{"formula": "MgCoSn", "sg": "P4/nmm", "xc": "r2SCAN+SOC", "magnetocrystalline anisotropy energy per unit volume [MJ/m³]": 0.46, "MCA energy [meV per magnetic atom]": 0.16}
{"formula": "Rb3Gd(PO4)2", "sg": "P-3m1", "xc": "r2SCAN+SOC", "magnetocrystalline anisotropy energy per unit volume [MJ/m³]": -0.021, "MCA energy [meV per magnetic atom]": -0.030}
{"formula": "CoRh2Pt6", "sg": "Fmmm", "xc": "r2SCAN+SOC", "magnetocrystalline anisotropy energy per unit volume [MJ/m³]": 1.46, "MCA energy [meV per magnetic atom]": 1.2, "μ₀H_K [T]": 7.8, "hardness parameter κ": 2.88, "upper limit of the energy product [kJ/m³]": 44}
{"formula": "WFeRuIr", "sg": "Pmmm", "xc": "r2SCAN+SOC", "magnetocrystalline anisotropy energy per unit volume [MJ/m³]": 0.27, "MCA energy [meV per magnetic atom]": 0.092}
{"formula": "Zr2MnZn", "sg": "P4/mmm", "xc": "r2SCAN+SOC", "magnetocrystalline anisotropy energy per unit volume [MJ/m³]": -0.45, "MCA energy [meV per magnetic atom]": -0.21}
{"formula": "WCoNi2", "sg": "I-4m2", "xc": "r2SCAN+SOC", "magnetocrystalline anisotropy energy per unit volume [MJ/m³]": -5.20, "MCA energy [meV per magnetic atom]": -1.5}
{"formula": "Fe5CoRh2", "sg": "I4/mmm", "xc": "r2SCAN+SOC", "magnetocrystalline anisotropy energy per unit volume [MJ/m³]": -0.18, "MCA energy [meV per magnetic atom]": -0.019}
{"formula": "Mn2RuN", "sg": "R3m", "xc": "r2SCAN+SOC", "magnetocrystalline anisotropy energy per unit volume [MJ/m³]": 1.13, "MCA energy [meV per magnetic atom]": 0.16}
{"formula": "HfNi12Al3", "sg": "P4/mmm", "xc": "r2SCAN+SOC", "magnetocrystalline anisotropy energy per unit volume [MJ/m³]": -0.11, "MCA energy [meV per magnetic atom]": -0.018}
{"formula": "Co2Pd", "sg": "Pnma", "xc": "r2SCAN+SOC", "magnetocrystalline anisotropy energy per unit volume [MJ/m³]": 0.18, "MCA energy [meV per magnetic atom]": 0.021, "μ₀H_K [T]": 0.35, "hardness parameter κ": 0.36, "upper limit of the energy product [kJ/m³]": 264}
{"formula": "Ni4Al", "sg": "I4/m", "xc": "r2SCAN+SOC", "magnetocrystalline anisotropy energy per unit volume [MJ/m³]": -0.42, "MCA energy [meV per magnetic atom]": -0.036}
{"formula": "NbNi12Ga3", "sg": "P4/mmm", "xc": "r2SCAN+SOC", "magnetocrystalline anisotropy energy per unit volume [MJ/m³]": 0.13, "MCA energy [meV per magnetic atom]": 0.030}
{"formula": "Mn2NbGa", "sg": "P4/mmm", "xc": "r2SCAN+SOC", "magnetocrystalline anisotropy energy per unit volume [MJ/m³]": 0.92, "MCA energy [meV per magnetic atom]": 0.17, "μ₀H_K [T]": 2.5, "hardness parameter κ": 1.17, "upper limit of the energy product [kJ/m³]": 169}
{"formula": "YMg2Co", "sg": "Cmcm", "xc": "r2SCAN+SOC", "magnetocrystalline anisotropy energy per unit volume [MJ/m³]": 0.12, "MCA energy [meV per magnetic atom]": 0.065}
{"formula": "CoZn2Ga", "sg": "Pmmn", "xc": "r2SCAN+SOC", "magnetocrystalline anisotropy energy per unit volume [MJ/m³]": 0.22, "MCA energy [meV per magnetic atom]": 0.070}
{"formula": "Hf3VZn8", "sg": "R3m", "xc": "r2SCAN+SOC", "magnetocrystalline anisotropy energy per unit volume [MJ/m³]": 0.36, "MCA energy [meV per magnetic atom]": 0.42}